DFT-r2SCAN run on Ga3Al5P2As6 (space group R3m), Be substituting for Al (site 4 of 5), 1 in 15 finished: a = 3.957 Å, cell length c = 77.75 Å, average distance from the dopant site to its 4 nearest neighbors = 2.284 Å, atomic volume change ΔΩ/Ω0 = -1.140 %
DFT-PBEsol run on VFe4Al3 (space group #123) finished: a = 2.833 Å, cell length c = 11.37 Å
DFT-r2SCAN run on Ta4V2Si5 (space group C2/c) finished: a = 9.264 Å, unit-cell parameter b = 16.36 Å, cell length c = 4.957 Å
DFT-r2SCAN run on Sc4IrNi2 (space group #166) finished: a = 4.456 Å, cell length c = 21.76 Å, mass per unit volume = 6.516 g/cm³, ⟨dNN⟩ = 2.710 Å, shortest nearest-neighbor distance = 2.681 Å
DFT-r2SCAN run on NbPt6Sn (space group #123) finished: a = 3.992 Å, cell length c = 8.053 Å
DFT-PBEsol run on tetragonal SrTiO3 (space group I4/mcm), Gd substituting for Ti, 1 in 8 finished: a = 5.538 Å, cell length c = 7.964 Å, average distance from the dopant site to its 6 nearest neighbors = 2.151 Å, atomic volume change ΔΩ/Ω0 = 3.888 %
DFT-r2SCAN run on WC-type niobium nitride, Mo atom occupying a Nb lattice site, doped with 25% molybdenum finished: a = 2.935 Å, cell length c = 2.855 Å, average distance from the dopant site to its 6 nearest neighbors = 2.211 Å, atomic volume change ΔΩ/Ω0 = -1.959 %
DFT-r2SCAN run on Rb3CrH6 (space group #225), Sr atom occupying a Rb lattice site (12-fold site), 1 out of 12 finished: a = 8.752 Å, average distance from the dopant site to its 12 nearest neighbors = 2.817 Å, atomic volume change ΔΩ/Ω0 = -2.664 %